Relaxed structures from a DFT study of Mo(C6H6)(CO)3 adsorbed on Mo(110) precovered with 9.1 NH per nm²

They can include metastable forms and reference structures, such as a clean host or a free molecule. Learned potentials proposed many of the starting structures, and made any amorphous part.

A slab (C9H22Mo101N16O3), relaxed in rev-vdW-DF2 with the first 50 atoms held:
151
Lattice="13.6343 0 0 -4.5448 12.8545 0 0 0 25" pbc="T T F"
Mo 0 0 6
Mo 2.727 0 6
Mo 5.454 0 6
Mo 8.181 0 6
Mo 10.907 0 6
Mo -0.909 2.571 6
Mo 1.818 2.571 6
Mo 4.545 2.571 6
Mo 7.272 2.571 6
Mo 9.998 2.571 6
Mo -1.818 5.142 6
Mo 0.909 5.142 6
Mo 3.636 5.142 6
Mo 6.363 5.142 6
Mo 9.089 5.142 6
Mo -2.727 7.713 6
Mo 0 7.713 6
Mo 2.727 7.713 6
Mo 5.454 7.713 6
Mo 8.181 7.713 6
Mo -3.636 10.284 6
Mo -0.909 10.284 6
Mo 1.818 10.284 6
Mo 4.545 10.284 6
Mo 7.272 10.284 6
Mo 0.909 1.286 8.226
Mo 3.636 1.286 8.226
Mo 6.363 1.286 8.226
Mo 9.089 1.286 8.226
Mo 11.816 1.286 8.226
Mo 0 3.856 8.226
Mo 2.727 3.856 8.226
Mo 5.454 3.856 8.226
Mo 8.181 3.856 8.226
Mo 10.907 3.856 8.226
Mo -0.909 6.427 8.226
Mo 1.818 6.427 8.226
Mo 4.545 6.427 8.226
Mo 7.272 6.427 8.226
Mo 9.999 6.427 8.226
Mo -1.818 8.998 8.226
Mo 0.909 8.998 8.226
Mo 3.636 8.998 8.226
Mo 6.363 8.998 8.226
Mo 9.089 8.998 8.226
Mo -2.727 11.569 8.226
Mo 0 11.569 8.226
Mo 2.727 11.569 8.226
Mo 5.454 11.569 8.226
Mo 8.181 11.569 8.226
Mo 8.142 0.011 10.424
Mo 13.557 0.022 10.449
Mo 1.829 2.557 10.435
Mo 7.296 2.55 10.43
Mo -1.753 5.147 10.45
Mo 9.174 5.139 10.438
Mo 0.985 5.153 10.45
Mo 3.698 5.173 10.39
Mo -2.701 7.696 10.436
Mo -0.001 7.693 10.437
Mo 2.763 7.708 10.436
Mo 5.455 7.753 10.437
Mo 1.784 10.24 10.388
Mo -0.916 10.259 10.439
Mo 2.693 0.009 10.523
Mo 4.598 2.541 10.511
Mo -0.897 2.577 10.451
Mo 10.005 2.574 10.46
Mo 6.427 5.14 10.479
Mo 8.187 7.724 10.457
Mo 4.53 10.272 10.495
Mo 7.219 10.319 10.461
Mo 9.979 10.293 10.454
Mo 0.856 12.825 10.466
Mo 6.296 12.847 10.479
Mo 2.605 11.471 12.541
Mo 5.696 3.752 12.571
Mo 3.112 3.991 12.626
Mo 7.319 6.421 12.617
Mo 0.916 8.838 12.63
Mo 9.067 9.009 12.587
Mo -2.8 11.592 12.622
Mo 0.574 1.234 12.701
Mo 8.718 1.345 12.713
Mo 11.468 1.29 12.681
Mo 0.406 3.883 12.663
Mo 11.318 3.919 12.693
Mo 8.531 3.961 12.674
Mo 1.985 6.359 12.708
Mo 4.674 6.545 12.705
Mo 6.084 1.029 12.803
Mo 3.34 1.396 12.787
Mo -0.771 6.385 12.756
Mo 10.085 6.46 12.775
Mo -1.865 8.982 12.752
Mo 3.6 9.024 12.774
Mo 6.359 9.066 12.796
Mo -0.093 11.381 12.834
Mo 8.097 11.569 12.779
Mo 5.31 11.71 12.872
N 1.872 2.659 13.7
N 7.135 2.683 13.704
N 9.977 2.672 13.729
N -0.869 2.58 13.757
N -0.502 8.057 13.942
N 0.605 5.488 13.991
N 3.431 5.499 14
N 11.435 5.511 14.018
N 8.597 5.571 13.98
N 6.078 7.34 13.996
N 10.285 8.151 13.977
N 7.867 9.879 13.992
N 4.984 9.971 14.024
N -1.648 10.64 14.006
N -4.056 12.449 13.991
N 6.807 12.544 14.023
C 1.595 10.329 14.091
C 3.154 12.712 14.136
C 4.535 0.298 14.25
O 2.1 9.105 14.428
O 8.934 0.177 14.496
H 1.911 2.624 14.729
H 7.167 2.679 14.735
O 3.495 0.877 14.797
H -0.861 2.584 14.787
H 9.949 2.609 14.757
H 0.689 5.474 15.014
H 3.425 5.459 15.025
H 11.489 5.543 15.043
H 8.601 5.588 15.007
H 6.093 7.355 15.022
H -0.329 8.097 14.954
H 10.268 8.199 15.002
H 7.914 9.85 15.018
H 4.904 9.957 15.048
H -1.71 10.649 15.03
H -4.031 12.398 15.017
H 6.759 12.554 15.049
Mo 1.526 12.086 15.154
H 7.614 1.217 16.946
H 2.594 9.756 16.907
H 4.074 11.782 16.877
C 6.964 0.344 17.009
H 0.108 10.025 16.994
C 2.164 10.753 17.003
C 0.749 10.906 17.039
C 2.994 11.89 16.981
C 5.56 0.497 17.088
H 5.108 1.489 17.059
C 0.179 12.205 17.087
H -0.903 12.336 17.052

A slab (C9H22Mo101N16O3), relaxed in rev-vdW-DF2 with the first 50 atoms held:
151
Lattice="13.6343 0 0 -4.5448 12.8545 0 0 0 25" pbc="T T F"
Mo 0 0 6
Mo 2.727 0 6
Mo 5.454 0 6
Mo 8.181 0 6
Mo 10.907 0 6
Mo -0.909 2.571 6
Mo 1.818 2.571 6
Mo 4.545 2.571 6
Mo 7.272 2.571 6
Mo 9.998 2.571 6
Mo -1.818 5.142 6
Mo 0.909 5.142 6
Mo 3.636 5.142 6
Mo 6.363 5.142 6
Mo 9.089 5.142 6
Mo -2.727 7.713 6
Mo 0 7.713 6
Mo 2.727 7.713 6
Mo 5.454 7.713 6
Mo 8.181 7.713 6
Mo -3.636 10.284 6
Mo -0.909 10.284 6
Mo 1.818 10.284 6
Mo 4.545 10.284 6
Mo 7.272 10.284 6
Mo 0.909 1.286 8.226
Mo 3.636 1.286 8.226
Mo 6.363 1.286 8.226
Mo 9.089 1.286 8.226
Mo 11.816 1.286 8.226
Mo 0 3.856 8.226
Mo 2.727 3.856 8.226
Mo 5.454 3.856 8.226
Mo 8.181 3.856 8.226
Mo 10.907 3.856 8.226
Mo -0.909 6.427 8.226
Mo 1.818 6.427 8.226
Mo 4.545 6.427 8.226
Mo 7.272 6.427 8.226
Mo 9.999 6.427 8.226
Mo -1.818 8.998 8.226
Mo 0.909 8.998 8.226
Mo 3.636 8.998 8.226
Mo 6.363 8.998 8.226
Mo 9.089 8.998 8.226
Mo -2.727 11.569 8.226
Mo 0 11.569 8.226
Mo 2.727 11.569 8.226
Mo 5.454 11.569 8.226
Mo 8.181 11.569 8.226
Mo 8.142 0.011 10.424
Mo 13.557 0.022 10.449
Mo 1.829 2.557 10.435
Mo 7.296 2.55 10.43
Mo 9.174 5.139 10.438
Mo 0.985 5.153 10.45
Mo 3.698 5.173 10.39
Mo -2.701 7.695 10.436
Mo -0.001 7.693 10.437
Mo 2.763 7.708 10.436
Mo 5.455 7.753 10.437
Mo 1.784 10.24 10.388
Mo -0.916 10.259 10.439
Mo 2.693 0.009 10.523
Mo 4.598 2.541 10.511
Mo -0.897 2.577 10.451
Mo 10.005 2.574 10.46
Mo -1.753 5.147 10.45
Mo 6.427 5.14 10.479
Mo 8.187 7.724 10.457
Mo 4.53 10.272 10.494
Mo 7.219 10.319 10.461
Mo 9.979 10.293 10.454
Mo 0.856 12.825 10.466
Mo 6.296 12.847 10.479
Mo 2.604 11.471 12.54
Mo 5.696 3.752 12.571
Mo 3.112 3.991 12.626
Mo 7.319 6.421 12.617
Mo 0.916 8.838 12.63
Mo 9.067 9.009 12.587
Mo -2.8 11.592 12.622
Mo 0.574 1.234 12.701
Mo 8.718 1.345 12.713
Mo 11.468 1.29 12.681
Mo 0.406 3.883 12.664
Mo 11.318 3.919 12.693
Mo 8.531 3.961 12.674
Mo 1.985 6.359 12.708
Mo 4.674 6.545 12.705
Mo 6.084 1.029 12.802
Mo 3.34 1.397 12.787
Mo -0.771 6.385 12.756
Mo 10.085 6.46 12.775
Mo -1.865 8.982 12.752
Mo 3.6 9.024 12.774
Mo 6.359 9.066 12.796
Mo -0.094 11.382 12.834
Mo 8.097 11.569 12.779
Mo 5.31 11.709 12.872
N 1.872 2.659 13.7
N 7.135 2.682 13.704
N 9.977 2.671 13.729
N -0.869 2.58 13.757
N -0.502 8.057 13.942
N 0.605 5.488 13.991
N 3.431 5.499 14
N 11.434 5.511 14.018
N 8.598 5.571 13.98
N 6.078 7.34 13.996
N 10.285 8.151 13.977
N 7.867 9.879 13.992
N 4.985 9.97 14.023
N -1.649 10.64 14.006
N -4.056 12.449 13.991
N 6.807 12.543 14.023
C 1.596 10.328 14.091
C 3.154 12.71 14.136
C 4.536 0.298 14.25
O 2.101 9.103 14.428
O 8.933 0.175 14.496
H 1.911 2.625 14.729
H 7.167 2.679 14.735
O 3.497 0.879 14.797
H -0.861 2.584 14.787
H 9.95 2.608 14.757
H 0.689 5.474 15.014
H 3.425 5.458 15.025
H 11.489 5.543 15.043
H 8.601 5.588 15.007
H 6.093 7.355 15.022
H -0.329 8.097 14.954
H 10.268 8.199 15.002
H 7.914 9.85 15.018
H 4.904 9.955 15.048
H -1.709 10.65 15.03
H -4.031 12.397 15.017
H 6.758 12.553 15.049
Mo 1.526 12.085 15.155
H 7.694 1.162 16.928
H 2.513 9.723 16.911
H 4.068 11.692 16.867
C 7.011 0.315 17
H 0.039 10.085 17.013
C 2.12 10.735 17.006
C 0.713 10.941 17.05
C 2.993 11.84 16.975
C 5.615 0.521 17.088
H 5.2 1.529 17.059
C 0.191 12.26 17.091
H -0.884 12.431 17.058

A slab (C9H22Mo101N16O3), relaxed in rev-vdW-DF2 with the first 50 atoms held:
151
Lattice="13.6343 0 0 -4.5448 12.8545 0 0 0 25" pbc="T T F"
Mo 0 0 6
Mo 2.727 0 6
Mo 5.454 0 6
Mo 8.181 0 6
Mo 10.907 0 6
Mo -0.909 2.571 6
Mo 1.818 2.571 6
Mo 4.545 2.571 6
Mo 7.272 2.571 6
Mo 9.998 2.571 6
Mo -1.818 5.142 6
Mo 0.909 5.142 6
Mo 3.636 5.142 6
Mo 6.363 5.142 6
Mo 9.089 5.142 6
Mo -2.727 7.713 6
Mo 0 7.713 6
Mo 2.727 7.713 6
Mo 5.454 7.713 6
Mo 8.181 7.713 6
Mo -3.636 10.284 6
Mo -0.909 10.284 6
Mo 1.818 10.284 6
Mo 4.545 10.284 6
Mo 7.272 10.284 6
Mo 0.909 1.286 8.226
Mo 3.636 1.286 8.226
Mo 6.363 1.286 8.226
Mo 9.089 1.286 8.226
Mo 11.816 1.286 8.226
Mo 0 3.856 8.226
Mo 2.727 3.856 8.226
Mo 5.454 3.856 8.226
Mo 8.181 3.856 8.226
Mo 10.907 3.856 8.226
Mo -0.909 6.427 8.226
Mo 1.818 6.427 8.226
Mo 4.545 6.427 8.226
Mo 7.272 6.427 8.226
Mo 9.999 6.427 8.226
Mo -1.818 8.998 8.226
Mo 0.909 8.998 8.226
Mo 3.636 8.998 8.226
Mo 6.363 8.998 8.226
Mo 9.089 8.998 8.226
Mo -2.727 11.569 8.226
Mo 0 11.569 8.226
Mo 2.727 11.569 8.226
Mo 5.454 11.569 8.226
Mo 8.181 11.569 8.226
Mo 2.761 0.001 10.428
Mo 5.456 0.005 10.432
Mo 8.198 0.018 10.406
Mo 1.811 2.548 10.446
Mo 7.254 2.547 10.427
Mo 9.996 2.588 10.412
Mo 12.694 2.573 10.445
Mo 0.827 5.133 10.444
Mo 9.03 5.146 10.418
Mo -2.729 7.728 10.448
Mo -3.565 10.29 10.432
Mo 1.883 10.301 10.432
Mo -4.521 12.852 10.438
Mo 10.893 0.026 10.472
Mo 4.546 2.542 10.473
Mo 3.567 5.106 10.477
Mo 6.289 5.132 10.499
Mo 11.75 5.147 10.451
Mo 0.001 7.714 10.454
Mo 2.74 7.721 10.468
Mo 5.459 7.703 10.465
Mo 8.147 7.705 10.48
Mo -0.836 10.297 10.464
Mo 4.622 10.318 10.473
Mo 7.339 10.311 10.474
Mo 6.423 1.185 12.615
Mo 0.936 1.294 12.573
Mo 11.913 1.351 12.668
Mo 9.166 1.467 12.673
Mo 2.663 3.877 12.699
Mo 8.134 3.941 12.664
Mo -1.327 6.393 12.698
Mo 1.387 6.374 12.692
Mo 4.161 6.356 12.707
Mo 9.573 6.456 12.665
Mo -1.436 9.024 12.688
Mo 1.311 9.008 12.685
Mo 3.99 8.965 12.653
Mo 6.691 9.102 12.716
Mo 9.469 9.075 12.682
Mo 0.102 11.502 12.69
Mo -2.67 11.562 12.746
Mo 2.809 11.59 12.695
Mo 5.443 11.616 12.709
Mo 8.179 11.567 12.701
Mo 5.401 3.735 12.788
Mo -0.072 3.862 12.777
Mo 10.809 3.928 12.754
Mo 6.817 6.434 12.802
Mo 3.637 1.235 12.856
N 2.712 7.673 13.741
N 10.877 7.743 13.748
N 8.145 7.809 13.737
N -0.007 7.704 13.751
N 5.398 7.773 13.755
N 2.104 0.353 13.939
N -0.274 2.134 13.96
N 10.612 2.191 13.961
N 4.042 4.731 13.98
N -1.425 4.804 14.032
N 1.342 4.751 14.011
N 9.471 4.88 13.973
N 1.476 10.635 13.973
N -1.29 10.651 13.983
N 6.758 10.741 14.005
N 9.53 10.709 13.992
C 8.073 0.483 14.068
C 6.866 4.539 14.169
C 5.203 2.004 14.304
O 3.924 12.098 14.479
H 0.006 7.693 14.781
H 2.746 7.691 14.772
H 5.395 7.723 14.785
H 10.868 7.744 14.779
H 8.143 7.755 14.767
O 4.066 1.721 14.858
O 6.766 5.574 14.909
H 2.154 0.421 14.961
H -0.264 2.102 14.986
Mo 7.111 2.229 14.99
H 10.633 2.23 14.983
H 1.369 4.751 15.038
H 3.953 4.769 15.003
H 9.349 4.888 14.991
H -1.204 10.682 15.006
H 1.555 10.694 14.996
H 6.786 10.741 15.031
H 9.543 10.721 15.019
H -1.457 4.79 15.059
H 9.417 0.799 16.473
C 8.542 1.419 16.67
H 9.629 3.308 16.66
H 2.652 12.56 16.71
C 7.266 0.789 16.802
C 8.654 2.827 16.751
C 7.49 3.615 16.891
H 7.557 4.702 16.876
H 5.126 1.107 16.998
C 6.109 1.576 16.964
C 6.214 2.996 16.988
H 5.313 3.607 17.039

A slab (C9H22Mo101N16O3), relaxed in rev-vdW-DF2 with the first 50 atoms held:
151
Lattice="13.6343 0 0 -4.5448 12.8545 0 0 0 25" pbc="T T F"
Mo 0 0 6
Mo 2.727 0 6
Mo 5.454 0 6
Mo 8.181 0 6
Mo 10.907 0 6
Mo -0.909 2.571 6
Mo 1.818 2.571 6
Mo 4.545 2.571 6
Mo 7.272 2.571 6
Mo 9.998 2.571 6
Mo -1.818 5.142 6
Mo 0.909 5.142 6
Mo 3.636 5.142 6
Mo 6.363 5.142 6
Mo 9.089 5.142 6
Mo -2.727 7.713 6
Mo 0 7.713 6
Mo 2.727 7.713 6
Mo 5.454 7.713 6
Mo 8.181 7.713 6
Mo -3.636 10.284 6
Mo -0.909 10.284 6
Mo 1.818 10.284 6
Mo 4.545 10.284 6
Mo 7.272 10.284 6
Mo 0.909 1.286 8.226
Mo 3.636 1.286 8.226
Mo 6.363 1.286 8.226
Mo 9.089 1.286 8.226
Mo 11.816 1.286 8.226
Mo 0 3.856 8.226
Mo 2.727 3.856 8.226
Mo 5.454 3.856 8.226
Mo 8.181 3.856 8.226
Mo 10.907 3.856 8.226
Mo -0.909 6.427 8.226
Mo 1.818 6.427 8.226
Mo 4.545 6.427 8.226
Mo 7.272 6.427 8.226
Mo 9.999 6.427 8.226
Mo -1.818 8.998 8.226
Mo 0.909 8.998 8.226
Mo 3.636 8.998 8.226
Mo 6.363 8.998 8.226
Mo 9.089 8.998 8.226
Mo -2.727 11.569 8.226
Mo 0 11.569 8.226
Mo 2.727 11.569 8.226
Mo 5.454 11.569 8.226
Mo 8.181 11.569 8.226
Mo 8.136 0.018 10.422
Mo 13.55 0.009 10.438
Mo -1.748 5.146 10.441
Mo 3.704 5.152 10.409
Mo 6.443 5.174 10.422
Mo 9.183 5.151 10.428
Mo -2.7 7.7 10.435
Mo 0 7.69 10.429
Mo 2.764 7.703 10.438
Mo 5.459 7.746 10.433
Mo 1.78 10.244 10.395
Mo -0.917 10.26 10.446
Mo 7.215 10.312 10.44
Mo 6.288 12.85 10.442
Mo 5.402 -0.001 10.522
Mo 1.84 2.542 10.46
Mo 4.59 2.542 10.511
Mo -0.895 2.556 10.469
Mo 7.289 2.567 10.453
Mo 10.004 2.574 10.46
Mo 0.989 5.141 10.451
Mo 8.193 7.731 10.459
Mo 4.53 10.28 10.504
Mo 9.97 10.292 10.455
Mo -1.857 12.839 10.519
Mo 2.619 11.495 12.547
Mo 11.457 1.312 12.639
Mo 5.877 3.859 12.6
Mo 7.328 6.414 12.621
Mo 0.912 8.821 12.631
Mo 9.043 9.026 12.592
Mo -2.86 11.574 12.619
Mo 0.548 1.21 12.714
Mo 8.727 1.312 12.702
Mo 0.422 3.871 12.677
Mo 3.167 3.916 12.671
Mo 11.342 3.935 12.692
Mo 8.594 3.961 12.674
Mo 1.994 6.329 12.705
Mo 4.687 6.483 12.704
Mo -1.881 8.975 12.747
Mo 7.98 11.579 12.732
Mo 3.246 1.265 12.832
Mo -0.759 6.383 12.75
Mo 10.095 6.471 12.765
Mo 3.567 8.986 12.75
Mo 6.331 9.034 12.775
Mo 5.337 11.66 12.786
Mo 5.982 1.167 12.935
Mo -0.081 11.364 12.854
N -0.888 2.571 13.742
N 1.836 2.615 13.725
N 10.02 2.629 13.698
N 4.577 2.698 13.734
N 7.279 2.666 13.713
N -0.511 8.056 13.941
N 0.61 5.479 13.994
N 3.409 5.504 14.001
N 11.444 5.521 14.008
N 8.622 5.574 13.979
N 6.074 7.335 13.993
N 10.264 8.158 13.974
N 7.811 9.916 13.975
N 4.946 9.99 13.965
N -1.678 10.634 13.985
N -4.206 12.411 13.98
C 1.626 10.317 14.092
C 3.229 12.692 14.132
C 4.417 0.047 14.324
O 2.116 9.084 14.415
O 9.04 0.098 14.474
H 10.005 2.547 14.726
H 7.293 2.683 14.745
H 1.873 2.584 14.756
H 12.716 2.566 14.772
H 4.54 2.694 14.767
O 3.39 0.626 14.862
H 0.689 5.484 15.018
H 3.407 5.455 15.026
H 11.494 5.534 15.034
H 8.629 5.591 15.006
H 6.086 7.349 15.02
H -0.348 8.092 14.955
H 10.257 8.198 15
H 7.856 9.894 15.001
H 4.829 10.043 14.985
H -1.725 10.65 15.011
H -4.168 12.325 15.003
Mo 1.59 12.064 15.18
H 7.744 1.153 16.943
H 2.658 9.704 16.873
H 4.168 11.711 16.863
C 7.08 0.29 17.012
H 0.172 10.01 17.021
C 2.244 10.706 16.987
C 3.091 11.831 16.98
C 5.675 0.465 17.124
H 5.238 1.464 17.132
C 0.827 10.88 17.062
C 0.281 12.182 17.147
H -0.799 12.327 17.151

A slab (H16Mo100N16), relaxed in rev-vdW-DF2 with the first 50 atoms held:
132
Lattice="13.6343 0 0 -4.5448 12.8545 0 0 0 25" pbc="T T F"
Mo 0 0 6
Mo 2.727 0 6
Mo 5.454 0 6
Mo 8.181 0 6
Mo 10.907 0 6
Mo -0.909 2.571 6
Mo 1.818 2.571 6
Mo 4.545 2.571 6
Mo 7.272 2.571 6
Mo 9.998 2.571 6
Mo -1.818 5.142 6
Mo 0.909 5.142 6
Mo 3.636 5.142 6
Mo 6.363 5.142 6
Mo 9.089 5.142 6
Mo -2.727 7.713 6
Mo 0 7.713 6
Mo 2.727 7.713 6
Mo 5.454 7.713 6
Mo 8.181 7.713 6
Mo -3.636 10.284 6
Mo -0.909 10.284 6
Mo 1.818 10.284 6
Mo 4.545 10.284 6
Mo 7.272 10.284 6
Mo 0.909 1.286 8.226
Mo 3.636 1.286 8.226
Mo 6.363 1.286 8.226
Mo 9.089 1.286 8.226
Mo 11.816 1.286 8.226
Mo 0 3.856 8.226
Mo 2.727 3.856 8.226
Mo 5.454 3.856 8.226
Mo 8.181 3.856 8.226
Mo 10.907 3.856 8.226
Mo -0.909 6.427 8.226
Mo 1.818 6.427 8.226
Mo 4.545 6.427 8.226
Mo 7.272 6.427 8.226
Mo 9.999 6.427 8.226
Mo -1.818 8.998 8.226
Mo 0.909 8.998 8.226
Mo 3.636 8.998 8.226
Mo 6.363 8.998 8.226
Mo 9.089 8.998 8.226
Mo -2.727 11.569 8.226
Mo 0 11.569 8.226
Mo 2.727 11.569 8.226
Mo 5.454 11.569 8.226
Mo 8.181 11.569 8.226
Mo 7.289 2.543 10.435
Mo 1.803 2.574 10.42
Mo 3.689 5.175 10.405
Mo 2.749 7.7 10.416
Mo 5.472 7.738 10.422
Mo 1.813 10.278 10.447
Mo 0.862 12.816 10.401
Mo 3.57 12.834 10.446
Mo 2.665 0.019 10.481
Mo 13.55 0.018 10.46
Mo -0.897 2.58 10.459
Mo 4.556 2.554 10.484
Mo 9.998 2.557 10.472
Mo 6.429 5.132 10.479
Mo 9.175 5.132 10.456
Mo -1.749 5.151 10.469
Mo 0.977 5.154 10.474
Mo -2.691 7.706 10.458
Mo 0.027 7.724 10.476
Mo 8.191 7.722 10.476
Mo -0.906 10.272 10.465
Mo 4.529 10.265 10.451
Mo 7.227 10.308 10.458
Mo 9.978 10.293 10.478
Mo 6.306 12.851 10.45
Mo 6.122 1.075 12.629
Mo 3.466 1.339 12.593
Mo 5.698 3.763 12.578
Mo 3.095 3.966 12.633
Mo 7.322 6.411 12.634
Mo 3.542 9.015 12.623
Mo 9.059 9.013 12.616
Mo 2.567 11.534 12.621
Mo -2.785 11.603 12.637
Mo 0.598 1.21 12.707
Mo 8.716 1.304 12.677
Mo 11.441 1.264 12.701
Mo 0.436 3.857 12.705
Mo 8.507 3.934 12.702
Mo 11.32 3.901 12.708
Mo 4.678 6.517 12.695
Mo 0.956 8.868 12.659
Mo -0.085 11.482 12.66
Mo 5.263 11.674 12.682
Mo -0.758 6.37 12.78
Mo 1.997 6.397 12.766
Mo 10.087 6.454 12.795
Mo -1.853 8.958 12.769
Mo 6.32 9.057 12.775
Mo 8.05 11.567 12.796
N 1.992 2.512 13.719
N 7.133 2.589 13.704
N -0.857 2.544 13.766
N 9.972 2.614 13.753
N 4.789 10.047 13.918
N -1.482 10.696 13.943
N 0.618 5.475 14.021
N 3.439 5.471 14.01
N 8.599 5.55 13.998
N 11.442 5.505 14.033
N 6.059 7.351 13.99
N -0.438 8.076 13.974
N 10.293 8.159 14.003
N 7.804 9.871 13.997
N -4.081 12.426 14.006
N 6.639 12.509 14.014
H 2 2.518 14.749
H 7.108 2.577 14.734
H -0.86 2.548 14.797
H 9.95 2.604 14.784
H 4.724 10.083 14.941
H 3.45 5.432 15.035
H 0.69 5.467 15.046
H 8.61 5.568 15.025
H 6.048 7.362 15.016
H -0.361 8.041 14.996
H 10.276 8.181 15.03
H 7.833 9.837 15.023
H -1.401 10.655 14.965
H -4.072 12.379 15.032
H 6.593 12.451 15.039
H 11.491 5.527 15.059
